First-principles data

ligand-exchange pathway from HfCl₄ + Ga(CH₃)₃ to Hf(CH₃)Cl₃ + Ga(CH₃)₂Cl in the gas phase by ωB97X-D3(BJ) -> Hf-Cl distance (reacting bond in the first reactant) 2.31 Å, Hf-Cl Mayer bond order (reacting bond in the first reactant) 1.17, Hirshfeld charge on the Hf in the first reactant 0.66 e, Ga-C distance (reacting bond in the second reactant) 1.97 Å, Ga-C Mayer bond order (reacting bond in the second reactant) 1.03, Hirshfeld charge on the Ga in the second reactant 0.52 e
HfCl₄·(CH₃)₂NNH₂ adduct preceding gas-phase protolysis to Hf(CH₃N(CH₃)NH)Cl₃ and HCl, spin-zero state by ωB97X-D3(BJ) -> Hf-Cl distance (bond that the reaction breaks) 2.41 Å, Hf-Cl Mayer bond order (bond that the reaction breaks) 0.92, H-N distance (bond that the reaction breaks) 1.01 Å, H-N Mayer bond order (bond that the reaction breaks) 0.94, Hf-N distance (bond that the reaction forms) 2.36 Å, Hf-N Mayer bond order (bond that the reaction forms) 0.70